Simulation summary

cobalt monogermanide (P-62m) | PBEsol | enthalpy of formation: -0.3 eV atom⁻¹
Ni2SiO6 (P-31m) | r2SCAN | enthalpy of formation: -1.4 eV atom⁻¹
TiSnCl6 (R3) | r2SCAN+rVV10 | enthalpy of formation: -1.6 eV atom⁻¹
Ba2Hf2(O2)F10 (C2/m) | r2SCAN+rVV10 | enthalpy of formation: -3.9 eV atom⁻¹
Ba3SnTe4 (Pmm2) | r2SCAN | enthalpy of formation: -1.6 eV atom⁻¹
TlF (Cmcm) | rev-vdW-DF2 | enthalpy of formation: -1.8 eV atom⁻¹ [measured: TlF (Pbcm): formation enthalpy = -325 kJ/mol (298 K)]
CoNi2Ga2Ge (P212121) | r2SCAN | enthalpy of formation: -0.3 eV atom⁻¹
AgInSnSe4 (I-4) | r2SCAN+rVV10 | enthalpy of formation: -0.5 eV atom⁻¹
LaBi6Se2 (P-3m1) | r2SCAN+rVV10 | enthalpy of formation: -0.6 eV atom⁻¹
Zn2GeS4 (I-4) | r2SCAN | enthalpy of formation: -0.7 eV atom⁻¹
Cs7Pb7O9(BO3) (R3) | r2SCAN | enthalpy of formation: -1.5 eV atom⁻¹
Co7Pt (P-6m2) | r2SCAN | enthalpy of formation: 0.0 eV atom⁻¹
ordered Ba0.5Sr0.5Si2 (P-3m1) | r2SCAN | enthalpy of formation: -0.4 eV atom⁻¹
ordered Sr0.25Ca0.75AlSi (P-6m2) | r2SCAN | enthalpy of formation: -0.4 eV atom⁻¹
ordered GeSb0.25As1.75 (Pmc21) | r2SCAN+rVV10 | enthalpy of formation: -0.1 eV atom⁻¹
Mg2HgSe3 (P3m1) | r2SCAN | enthalpy of formation: -1.1 eV atom⁻¹